Calculated properties

According to r²SCAN+U, Na3Cr4O12 in R3 has a ρ_calc of 3.04 g/cm3 and a formation energy with respect to competing phases of 39 meV per atom.